DFT results

| Crystal | Space group | Case | Method | Remark | Result |
|---|---|---|---|---|---|
| clean Si(001)-2×1 | - | band of the rock of GeH2 bonded to Ge (mixed with the wag of H bonded to Ge and Si; rock of GeH2 bonded to two Ge; one mode per cell) at the reacting site after the step Ge2H6(g) → Ge2H5* + H* (at the two atoms of one dimer (bare Ge and bare Ge)), 2.4 nm² cell | r2SCAN+rVV10 | not checked against measurements; the product may have lower forms | infrared intensity (per cell, field normal to the surface) 0.2 km/mol |
| two α-In2Se3-type Al2Se3 layers, the upper one fourfold side up and the lower one fourfold side down, sliding from AbBcA BaCcB to AbBcA CbAaC stacking | - | sites lettered from the bottom, anions in capitals | DFT (LDA) | not checked against measurements; a change to the β form may be easier than sliding | sliding barrier 14.10 meV per unit cell; sliding barrier per area 1.182 meV/Å² |
| Ga-Zn-O in the amorphous phase (Ga:Zn at. ratio 1:5) | - | O atom (bonded to 4 Zn; 3.61 Å from the defect) at an O vacancy holding two H (charge 0; as two H on metals; the missing O was bonded to 1 Ga and 3 Zn; nearest metals Ga at 1.6 Å, Zn at 2.1 Å, Zn at 2.2 Å, Zn at 3.0 Å and Zn at 3.5 Å) | DFT (r2SCAN) | such values missed their lab check; a learned potential made the glass; includes a lasting rearrangement of the glass; the sign means little, as η is near 1 | quadrupole coupling C_Q of ¹⁷O -1.54 MHz; field-gradient asymmetry η 0.98 |
| pristine Rh(111) | - | band of the scissor of NH2 bonded to N and Rh (one mode per cell) at the reacting site after the step N2H4 → NHNH2* + H* (N2H4 dissociates at a bond to H), 1.0 nm² cell | DFT-PBEsol | such values missed their lab check in r2SCAN+rVV10; the product may have lower forms | harmonic wavenumber 1519 cm-1 |
| hydroxylated α-cristobalite SiO2(101) (single silanols, 4.9 OH/nm²) | - | reaction O-Sn(NMe2)3* + H2O2 → O-Sn(NMe2)2(OOH)* + HNMe2 (co-reactant's ligand exchange; following O-H* + Sn(NMe2)4 → O-Sn(NMe2)3* + HNMe2; the grafted Sn is bonded to one O of the surface), 1.63 nm² cell | r2SCAN+rVV10 | this method missed its lab check on barriers | activation barrier (from the adsorbed state) 0.09 eV; transition-state energy (relative to the separated reactants) -0.89 eV; reverse barrier (from the adsorbed products) 0.37 eV; overall barrier (largest rise from any state to a later one, desorption included) 0.96 eV |
| m-HfO2 | - | oxygen-site nitrogen complexed with hafnium-site scandium (N_O–Sc_Hf), in its lowest form at each charge | DFT (r2SCAN) | the pair may not be bound; its two charges lie on unlike sites or axes; not checked against measurements | transition level above valence band (+1/-2) 1.33 eV; pressure coefficient of the transition level's height above the valence band (+1/-2) 7 meV/GPa; pressure coefficient of the transition level's depth below the conduction band (+1/-2) -2 meV/GPa |
| hydroxylated β-Ga2O3(010), with 5.8 terminal OH and 5.8 bridging OH per nm² | - | C atom (in CH4GaO; bonded to 3 H and Ga) of the adsorbed product of the step O-GaMe2* + H2O → O-GaMe(OH)* + CH4 (earlier: GaMe3 binds at O-H and loses Me as CH4), coverage 0.73 per nm² | HSE06 ΔSCF on r2SCAN+rVV10 geometries | its lab check passed, but had no case like this; the product may have lower forms | core-level C 1s binding energy (from the vacuum level of the adsorbate-free surface, calibrated to one measured line) 289.50 eV |
| a-InGaZnO4 cooled at a rate of 3 × 10¹² K/s | - | Ga atom (bonded to 5 O; 2.58 Å from the defect) at an O vacancy (charge 0; the missing O was bonded to 1 In, 1 Ga and 1 Zn; nearest metals Zn at 1.5 Å, In at 1.6 Å, Ga at 2.6 Å, Ga at 3.3 Å and In at 3.7 Å) | LAK on r2SCAN geometries | such values missed their lab check; a learned potential made the glass | quadrupole coupling C_Q of ⁷¹Ga 24.6 MHz |
| rutile GeO2 | P42/mnm | germanium-site rhodium (Rh_Ge), charge +1, spin 1, about D2h symmetry, nucleus: Ge with 6 O at 1.87 to 1.95 Å, 3.47 Å from the atom with the most spin, mean of 4 alike | PBEsol on HSE06 geometries | - | quadrupole coupling eQVzz/h of ⁷³Ge 17.4 MHz; net spin on the atom (in its Voronoi cell) -0.001 electrons |
| [TiCl3(OH)(H2O)2]⁻ dissolved in water | - | octahedral, doublet | ωB97M-V/SMD//B3LYP-D4 with 12 explicit outer waters | - | total intrinsic atomic orbital charge on the outer waters -0.07 e |
| amorphous In-Ga-Zn-O (In:Ga:Zn = 1:3:2) | - | O atom (neighbours Ga at 1.82 Å (which has 4 O), Ga at 1.88 Å (4 O), Zn at 1.96 Å (3 O); 2.97 Å from the defect) at an O vacancy (charge 0; the missing O was bonded to 1 In and 2 Zn; nearest metals Zn at 1.8 Å, In at 1.8 Å, Zn at 1.8 Å, In at 3.4 Å and In at 3.4 Å), 1 eV broadening, energy scale calibrated to ZnO's measured peak | r2SCAN with half a core hole | such values missed their lab check; a learned potential made the glass | onset of the O K-edge absorption (where the cross-section reaches 0.25 Mb) 532.63 eV; centroid of the O K-edge absorption (over 528 to 548 eV) 539.09 eV; peak energy of the O K-edge absorption (1st of 3 peaks) 534.2 eV; peak energy of the O K-edge absorption (2nd of 3 peaks) 537.1 eV; peak energy of the O K-edge absorption (3rd of 3 peaks) 540.7 eV |
| Al3O3N with an amorphous structure | - | reaction Al-O + NH3 → Al-NH2 + H-O of one molecule with one Al-O bond, at one 1.86 Å bond picked as typical, with the attacked Al bonded to 5 O and 1 N, and the leaving O to 3 Al at angles of 129° and 140° to the bond | PBE0-D3(BJ) on r2SCAN+rVV10 geometries | not checked against measurements; a learned potential made the glass; other bonds change too; the search is unsure in glasses with a metal; includes a lasting rearrangement of the glass | energy of the molecule beside the bond before it reacts (relative to the free gas and the empty glass) 2.08 eV |
| Ga1 N1 | - | gallium-site aluminum complexed with gallium-site cadmium (Al_Ga–Cd_Ga), charge -1, atom: N with 1 Al at 1.84 Å, 2 Ga at 1.90 to 1.91 Å and 1 Cd at 2.19 Å, 1.8 Å from the defect | PBEsol ΔSCF on r2SCAN geometries | such values missed their lab check | core-level N 1s binding-energy shift (relative to the perfect crystal) -1.10 eV |
| amorphous In-Zn oxide (In:Zn = 5:1) | - | Zn atom (bonded to 4 O; 3.67 Å from the defect) at an O vacancy holding one H (charge -1; as H on metal; the missing O was bonded to 4 In; nearest metals In at 1.7 Å, In at 2.4 Å, In at 2.4 Å, In at 2.8 Å and Zn at 3.4 Å) | LAK on r2SCAN geometries | such values missed their lab check; a learned potential made the glass; metals trap two of the electrons, and in HSE06 such forms are almost never as stable as charge +1 | quadrupole coupling C_Q of ⁶⁷Zn -24.6 MHz |
| reaction Hf(MeCp)(CH3)* → Hf(MeCp)* + CH3* on Hf/N-terminated HfN(100) | - | - | optB88-vdW//rev-vdW-DF2 | this method puts whole depositions too far uphill | reaction energy (each species adsorbed separately) 0.71 eV |
| one Ga atom on free-standing monolayer 1H-MoS2 with O in place of both S atoms of one column | - | - | HSE06+rVV10 on r2SCAN+rVV10 geometries | not checked against measurements | barrier to pass through the sheet from where it lands 4.58 eV |
| Al1 C1 V2 | P63/mmc | O bound to the C vacancy | PBEsol on rescaled r2SCAN geometries | not checked against measurements | log10 of the vacancies per host atom needed to trap half of the O (100 °C) -20.9; log10 of the vacancies per host atom needed to trap half of the O (400 °C) -11.9; log10 of the vacancies per host atom needed to trap half of the O (800 °C) -7.7 |
| N1 V2 | P-31m | interstitial chromium atom (Cr_i) | PBEsol on r2SCAN geometries | not checked against measurements | solution energy (against bulk Cr) 4.47 eV |
| bare Ge(100) in the p(2×2) buckled-dimer reconstruction | - | surface Ge atom (bonded to 3 Ge, and to Ti of the adsorbate; 0.4 Å below the adsorbate-free surface's top heavy atom) beside intact adsorbed TiCl4, coverage 0.78 per nm² | r2SCAN on r2SCAN+rVV10 geometries | - | Bader charge of Ge (ground state) -0.08 e; Bader charge of Ge (with the core hole, counting its charge) -0.39 e |
| AlN(0001) with 3/4 ML of F (1 ML = one per top-layer Al atom) | - | surface Al atom (bonded to F and 3 N; 1.7 Å below the adsorbate-free surface's top heavy atom; one of 3 alike) beside intact adsorbed acetylacetone (enol), coverage 1.00 per nm² | HSE06 ΔSCF on r2SCAN+rVV10 geometries | its lab check passed, but had no case like this; the slab has an unscreened polarization field; the slab's own field lowers the top's lines by roughly 0.55 eV against the substrate's; its calibration, in a metal, may not carry over; a bond of the surface opens | core-level Al 2p3/2 binding energy (from the vacuum level of the adsorbate-free surface, calibrated to one measured line) 79.67 eV |
| ligand-exchange pathway from WH(O)F3 + SiH4 to WH2(O)F2 + SiH3F in the gas phase | - | - | ωB97X-D3(BJ) | - | reaction entropy at 298 K and 1 bar 18.0 J/(mol K); zero-point contribution to the reaction enthalpy 3.9 kJ/mol |
| In1 P1 | - | phosphorus-site carbon complexed with phosphorus on the indium site (C_P–P_In), charge +1, C3v symmetry, local vibrational mode: the 4th highest of 8 found about its light atoms, mostly of atoms other than the defect's P and C, in a phonon gap | DFT (r2SCAN) | its lab check passed, but had no case like this; further local modes may be missing | harmonic wavenumber 284 cm-1 |
| bixbyite In2O3 | Ia-3 | indium-site cadmium (Cd_In), charge +1, spin 1, on the In site with 6 O at a mean 2.19 Å, about C2 symmetry, nucleus: In with 6 O at 2.15 to 2.27 Å, 2.27 Å from the atom with the most spin, mean of 2 alike | DD-PBE0 on HSE06 geometries | a lower, rearranged state exists; the isotropic part lacks core polarization | isotropic ¹¹⁵In hyperfine coupling a -39.5 MHz; axial ¹¹⁵In hyperfine coupling b (A∥ = a + 2b) -0.70 MHz |
| TiB2 | P6/mmm | C trapped at a vacancy of Ti, C next to 3 B, host B displaced off the lattice sites, including the vacancy's formation, C taken from CH4 with release of H2, removed Ti referred to the pure element | PBEsol on rescaled r2SCAN geometries | not checked against measurements | solution energy (without zero-point energy) 8.99 eV; solution energy (with zero-point energy from r2SCAN) 8.45 eV |